{"compound": "bis(bis(trimethylsilyl)amido)tin adsorbed on bare Cu(111)", "system": "molecular adsorption, coverage 0.67 nm⁻²", "method": "vdW-DF2", "shortest Sn_ads–Cu_surf bond distance [Å]": 2.85}